Simulation summary

AuBiCa (F-43m) by ab initio molecular dynamics (r²SCAN, at a learned potential's melting point) (remark: with its light atoms made heavier) => mean self-diffusion coefficient D of the liquid at the calculated melting temperature from ab initio molecular dynamics 1.5 10⁻⁵ cm²/s
Mg3MnNi3O8(12-32) surface (R-3m) by r²SCAN+U => surface energy 1.81 J/m²